When monoclinic Mg$_2$CdZnS$_3$O (space group Pm) is calculated with r²SCAN (remark: doubtful: it includes the strain energy of another functional's geometry), the enthalpy of mixing ΔH$_{mix}$ from the Pm end members Mg$_2$CdZnO$_4$ and Mg$_2$CdZnS$_4$ is 21.76 meV atom⁻¹.